Calculated properties

Sr$_2$CdPBi (space group Cmc2$_1$) was studied in AM05, where its computed band gap equals 0.2 eV. Within BLYP, Pd$_3$V$_2$ (space group I4/mmm) is found to have a computed band gap of 0.0 eV.